Simulation summary

Within r2SCAN+rVV10, Ag(NO3)2 [P21/c] is found to have a phonon free energy at 50 K of 100 meV per atom, a phonon free energy at 100 K of 97 meV per atom, a phonon free energy at 200 K of 86 meV per atom, a phonon free energy at 298 K of 67 meV per atom, a phonon free energy at 600 K of -19 meV per atom and a phonon free energy at 1000 K of -182 meV per atom.